## TaReOs (I4mm)
r²SCAN results
bulk elastic modulus: 316 GPa

## LiAl(SeO4)2 (P-4)
r²SCAN results
bulk elastic modulus: 15 GPa

## MnPt2 (I4/mmm)
r²SCAN results
bulk elastic modulus: 203 GPa

## Nb15Al3Sn2 (P42/m)
r²SCAN results
bulk elastic modulus: 165 GPa